Calculated properties

According to r2SCAN, LaRh2B2 in Fddd has a shear elastic modulus of 50 GPa and a Young modulus of 137 GPa.